LaSc₂In₃ in P4/mmm, #123, point defect Ta_Sc, 1 out of 8 by v2-sregTM -> N(E) within ~0.4 eV of E_F 0.837 states/eV per atom